Relaxed structures from a DFT study of the gas-phase ligand exchange PtHCl(CO)2 + SiH4 → PtH2(CO)2 + SiH3Cl

They can include metastable forms and fragments. Learned potentials proposed many of the starting structures.

An intermediate (2 C, 1 Cl, 5 H, 2 O, 1 Pt and 1 Si atoms, singlet), relaxed in ωB97X-D3(BJ):
12
pbc="F F F"
Pt 0.014 0.033 0.563
C -0.169 0.527 2.593
O -0.152 0.846 3.673
C -1.915 -0.324 0.074
O -2.964 -0.516 -0.29
Cl -0.257 2.332 -0.09
H 1.575 0.197 0.668
Si 0.771 -0.343 -1.64
H 1.283 -1.727 -1.817
H 1.845 0.613 -1.987
H -0.378 -0.16 -2.564
H 0.346 -1.477 0.817
